Sn4S7O (space group R3); PBEsol (remark: doubtful: the cell and its end members may not have kept one structure); energy of mixing from SnO2 and SnS2 in the Pa-3 structure: 73.38 meV/atom